Computed values

Task: estimate the HSE06+SOC result for holes in Ge4Se3S [P-1].
Answer: highest power factor over relaxation time (900 K) 54 ×10¹⁰ W/(m K² s)

Task: estimate the r2SCAN+rVV10 result for K2Au2P2Se6 [C2/m].
Answer: quadrupole coupling size (Au) 616 MHz and highest NQR line (Au) 309 MHz